{"compound": "amorphous oxide with a metal composition of In:Ga:Zn = 2:3:1", "system": "In atom (neighbours O at 2.08, 2.08, 2.12, 2.16 and 2.23 Å; nearest metal Ga at 3.08 Å; 2.07 Å from the defect) at an O vacancy (charge +2; the missing O was bonded to 2 In and 1 Ga; nearest metals In at 2.1 Å, In at 2.4 Å, Ga at 2.8 Å, Ga at 3.1 Å and Zn at 3.3 Å)", "method": "LAK ΔSCF on r2SCAN geometries", "remark": "not checked against measurements; a learned potential made the glass; includes a lasting rearrangement of the glass; without the cell's charged background, about 0.2 eV higher per unit of positive charge", "In 3d BE shift vs. mean In BE of the defect-free film [eV]": 0.14}
{"compound": "the reaction CH3CHOH* → CH3CHO* + H* on Pt(111)", "method": "optB88-vdW//rev-vdW-DF2", "remark": "not checked against measurements", "reaction energy relative to isolated adsorbed species, without coadsorbate interactions [eV]": 0.44}
{"compound": "adsorbate-free α-quartz SiO2(0001) slab capped by siloxane linkages", "system": "reaction SiH2(NEt2)2 → SiH2(NEt2)* + NEt2* (dissociative adsorption), computational cell spanning 1.44 nm^2", "method": "HSE06-D3(BJ)//r2SCAN+rVV10", "remark": "not checked against measurements; another bond may react more easily; may be largely strain", "relative energy of the product (non-interacting reactants taken as zero) [eV]": 3.02}
{"compound": "amorphous oxide with a metal composition of In:Ga:Zn = 2:1:3", "system": "Zn atom (bonded to 5 O; 3.26 Å from the defect) at an O vacancy holding one H (charge -1; as H on metal; the missing O was bonded to 2 In and 1 Ga; nearest metals Ga at 2.0 Å, In at 2.4 Å, In at 2.4 Å, Zn at 3.1 Å and Ga at 3.1 Å)", "method": "HSE06 on r2SCAN geometries", "remark": "such values missed their lab check; a learned potential made the glass; it may ionize in a larger cell; metals trap two of the electrons, and in HSE06 such forms are almost never as stable as charge +1; includes a lasting rearrangement of the glass", "⁶⁷Zn NMR quadrupolar coupling parameter C_Q [MHz]": 8.7}
{"compound": "amorphous oxide with a metal composition of In:Ga:Zn = 3:2:1", "system": "O atom (bonded to 1 In and 2 Ga at 1.84 to 2.06 Å), defect-free quenched configuration #6", "method": "r²SCAN", "remark": "such values missed their lab check; a learned potential made the glass", "¹⁷O C_Q [MHz]": 5.60, "electric-field-gradient (EFG) asymmetry η": 0.46}
{"compound": "gallium dangling bond back-bonded to three N atoms with an O atom added, near the interface of Al2SiO5 on GaN(0001)", "system": "0.8 Å deep in GaN, interface 1, Ga-face (0001) GaN/Al2SiO5", "method": "HSE06", "remark": "one site in one model; the passivant also bonds to other atoms; this method missed its lab check", "isotropic 17O hyperfine parameter at the most spin-polarized atom in charge state 0 [MHz]": -84.5}
{"compound": "β-Si3N4(0001) with 6.0 × 10¹⁴ NH2/cm² and 6.0 × 10¹⁴ NH/cm²", "system": "etch step (*N)2GeF2 + HF(g) + H2O(g) → (*N)GeF3···*NH + H2O(g) (HF adding across the Ge-N back bond, with H2O as the proton's relay; once the site has reacted with 1 HF; Ge in place of the reacting Si atom; the site also has a dative bond to *NH2), lateral cell size: 1.50 nm²", "method": "transition-state theory on RPBE//r2SCAN+rVV10", "remark": "r2SCAN+rVV10 missed its lab check on barriers; a higher saddle may lie on the way", "log₁₀[k(25 °C)/s⁻¹] for reaction from the adsorbed complex": -6.2, "log₁₀[k(250 °C)/s⁻¹] for reaction from the adsorbed complex": 1.9, "log₁₀[k(600 °C)/s⁻¹] for reaction from the adsorbed complex": 6.2}
{"compound": "H-terminated Si(111) (one H per surface Si) after addition of 3.5 HF per nm²", "system": "recoil ejection of H from the surface, H recoil perpendicular to and away from the surface, outermost site, 1 H–Si surface bond, cell area 1.15 nm², 0 K", "method": "r²SCAN", "remark": "Bader's method divides the host's own bonds unreliably", "mean partial charge from Bader analysis on the silicon attached to it before momentum transfer [e]": 2.04}
{"compound": "atomic H adsorbed on Al-terminated RuAl(100) precovered with 3.7 I per nm²", "system": "1.07 nm² cell", "method": "rev-vdW-DF2", "net QTAIM charge on the adsorbate [e]": -0.34, "ΔWF on adsorption [eV]": -0.04, "upper end of the adsorbate's harmonic vibrational spectrum [1/cm]": 1716}
{"compound": "bare β-Ga2O3(010)", "system": "O atom (bonded to H and C; donating an H bond to O) of intact adsorbed acetic acid, coverage 0.73 per nm²", "method": "HSE06 ΔSCF on r2SCAN+rVV10 geometries", "remark": "not checked against measurements; the surface is metastable, as it has a lower form; at best metastable, as a reacted form is lower; a bond of the surface opens", "O 1s binding energy shift relative to O bonded to H and C in gas-phase AcOH [eV]": -2.66}
{"compound": "gaseous WCl3(NH2)", "system": "name: amidotrichlorotungsten", "method": "G0W0@ωB97X-D3(BJ)//ωB97X-D3(BJ)", "remark": "not checked against measurements", "ionisation energy of occupied level 1, counted from the highest, degenerate levels grouped [eV]": 7.7, "ionisation energy of occupied level 2, counted from the highest, degenerate levels grouped [eV]": 8.3, "ionisation energy of occupied level 3, counted from the highest, degenerate levels grouped [eV]": 11.0, "ionisation energy of occupied level 4, counted from the highest, degenerate levels grouped [eV]": 11.1, "ionisation energy of occupied level 5, counted from the highest, degenerate levels grouped [eV]": 11.4, "ionisation energy of occupied level 6, counted from the highest, degenerate levels grouped [eV]": 11.7}
{"compound": "fluorite CeO2", "system": "Ru atom occupying a Ce lattice site", "method": "DD-RSH-CAM", "r_min(Ru–O), charge state q = -3 [Å]": 1.93, "off-centre displacement of the Ru atom at charge -3 [Å]": 1.00}
{"compound": "bare α-Al2O3(0001)", "system": "Br atom (bonded to Ti, and to Al of the surface; Br-Ti 2.77 Å, Br-surface Al 2.39 Å; one of 2 alike) of intact adsorbed TiBr4, coverage 0.73 per nm²", "method": "r2SCAN ΔSCF on r2SCAN+rVV10 geometries", "remark": "not checked against measurements; partly dissociated, with a bond stretched by over 18%", "Br 3d5/2 core-electron binding energy shift (ΔCEBE) relative to Br bound to Ti in an isolated TiBr4 molecule [eV]": -1.70, "initial-state contribution to the Br 3d5/2 core-level shift relative to Br bonded to Ti in gas-phase TiBr4 [eV]": -0.94, "screening contribution to the Br 3d5/2 binding energy shift with respect to Br bound to Ti in gaseous TiBr4 [eV]": -0.76}
{"compound": "amorphous In-Ga-Zn oxide (In:Ga:Zn = 1:3:6)", "system": "O atom (bonded to 4 Zn; 3.15 Å from the defect) at interstitial H (charge +1; as a hydroxyl; nearest metals Zn at 2.3 Å, Zn at 2.4 Å, Zn at 2.5 Å, Zn at 2.6 Å and In at 2.8 Å)", "method": "r²SCAN", "remark": "such values missed their lab check; a learned potential made the glass; includes a lasting rearrangement of the glass", "¹⁷O C_Q [MHz]": -1.94, "electric-field-gradient (EFG) asymmetry η": 0.58}
{"compound": "HfO2 (polar orthorhombic, No. 29) doped with Ca and Nb on 6.25% and 12.5% of the cation sites respectively", "system": "stress-free, single Hf26Nb4Ca2O64 special quasirandom structure, collective polarization reversal through the nonpolar tetragonal intermediate", "method": "r2SCAN+rVV10", "remark": "this method missed its lab check; the tetragonal structure is distorted; real films switch at far lower fields", "homogeneous-switching coercive field from the path's steepest slope, forward [MV/cm]": 15.0, "backward-switching intrinsic E_c, from the steepest gradient of the energy–polarization path [MV/cm]": 11.9}
{"compound": "amorphous Ga-Zn-O with Ga:Zn = 2:1", "system": "24 Zn atoms, defect-free quenched configuration #6", "method": "HSE06 on r2SCAN geometries", "remark": "such values missed their lab check; a learned potential made the glass", "⁶⁷Zn C_Q magnitude averaged over all sites [MHz]": 25.3, "mean absolute value of C_Q (e²qQ/h) for ⁶⁷Zn in the 20 ZnO4 polyhedra [MHz]": 23.8, "mean absolute value of C_Q (e²qQ/h) for ⁶⁷Zn in the 3 ZnO5 polyhedra [MHz]": 23.9}
{"compound": "TiI4 adsorbed on Al-terminated Al3Ti(110) precovered with 6.4 I per nm²", "system": "1.4 nm² cell", "method": "r2SCAN+rVV10//rev-vdW-DF2", "remark": "the same calculation in rev-vdW-DF2 missed its lab check on clean surfaces; the layer has a lower arrangement that the search missed", "adsorption energy, with more negative values meaning stronger binding [eV]": -0.65}
{"compound": "amorphous Ga-Zn-O with Ga:Zn = 1:1", "system": "Ga atom (bonded to 6 O; to 5 O without the defect; 3.91 Å from the defect) at an O vacancy (charge +2; the missing O was bonded to 4 Zn; nearest metals Zn at 2.3 Å, Zn at 2.5 Å, Zn at 2.7 Å, Zn at 2.7 Å and Ga at 3.3 Å)", "method": "LAK on r2SCAN geometries", "remark": "such values missed their lab check; a learned potential made the glass", "C_Q(⁷¹Ga) [MHz]": -27.2}
{"compound": "SnS-type monolayer SnS", "system": "at -2% biaxial strain, in a form that is relaxed from a start with the two planes slid opposite ways, and the metals close together between the chalcogens, on the polar form's lattice", "method": "r²SCAN", "remark": "not checked against measurements", "E_tot w.r.t. the polar form [meV per 4-atom cell]": 379.84}
{"compound": "monoclinic β polymorph of Ga2O3 (C2/m) with Ga-site Mn doping (site fraction 4.17%, dopant density 1.6×10²¹/cm³)", "system": "periodic supercell, dopant charge state q = 0, site next to 6 O, undoped r2SCAN cell parameters, site point group m, SOC not included", "method": "TASK on r2SCAN geometries", "remark": "not checked against measurements; another form is close in energy, and other methods may prefer it", "mean energy of the third-lowest minority-spin Mn d level in the conduction band (above the valence band edge) [eV]": 6.53, "bottom of the third-lowest minority-spin Mn d level in the conduction band (above the valence band edge) [eV]": 6.34, "top of the third-lowest minority-spin Mn d level in the conduction band (above the valence band edge) [eV]": 6.74, "filling of the third-lowest minority-spin Mn d level in the conduction band [%]": 0.0, "share on Mn of the third-lowest minority-spin Mn d level in the conduction band [%]": 64}
{"compound": "interstitial oxygen in amorphous indium gallium zinc oxide (In:Ga:Zn = 10:1:1)", "system": "site where the 0 charge state forms a peroxide anion, each O coordinated to two In, at 2.17 and 2.21 Å for one O and 2.16 and 2.24 Å for the other", "method": "r²SCAN", "remark": "a learned potential made the glass; not checked against measurements, and a related check on crystals missed; a single hole may be bound too weakly; one site in one model; includes a lasting rearrangement of the glass", "effective correlation energy U_eff [eV]": -0.77}
{"compound": "the gas-phase dissociation Cu(nacnac)(OH2) → Cu(OH2) + nacnac", "system": "nacnac: N,N'-dimethyl-2,4-pentanediiminato", "method": "PBE0-D3(BJ)//ωB97X-D3(BJ)", "remark": "not checked against measurements", "0 K bond dissociation energy [eV]": 3.52}
{"compound": "Rh(C2H4)2(acac)/purge/O2/purge cycle for thermal ALD of Rh on Rh(100)", "system": "doses: 10 Pa for 2 s then 100 Pa for 10 s, with 5 s purges, acac: acetylacetonate", "method": "a mean-field microkinetic model on r2SCAN+rVV10//rev-vdW-DF2 (worse than guessing on published processes)", "remark": "this model missed its lab check; the model has no sink for the precursor's carbon, so any that stays limits growth; saturation is unsure, as dense layers rebuild the surface; self-limited growth", "net Rh gain per ALD cycle at a substrate temperature of 100 °C [atoms/nm²]": 1.4, "net Rh gain per ALD cycle at a substrate temperature of 200 °C [atoms/nm²]": 1.7, "net Rh gain per ALD cycle at a substrate temperature of 300 °C [atoms/nm²]": 1.5, "net Rh gain per ALD cycle at a substrate temperature of 400 °C [atoms/nm²]": 1.4}
{"compound": "amorphous In-Zn-O with In:Zn = 1:1", "system": "O atom (bonded to 2 In and 2 Zn; 2.79 Å from the defect) at an O vacancy holding one H (charge -1; as H on metal; the missing O was bonded to 1 In and 2 Zn; nearest metals Zn at 1.8 Å, In at 2.4 Å, Zn at 2.4 Å, In at 3.4 Å and Zn at 3.7 Å)", "method": "r²SCAN", "remark": "not checked against measurements; a learned potential made the glass; it may ionize in a larger cell; metals trap two of the electrons, and in HSE06 such forms are almost never as stable as charge +1; without the cell's charged background, about 0.2 eV higher per unit of positive charge; with the core hole its sign may differ", "initial-state O 1s core-level shift (CLS) from the mean O binding energy in the defect-free film [eV]": 0.15, "ΔE_B(O 1s, initial state) with respect to the same site in the defect-free cell [eV]": 0.07}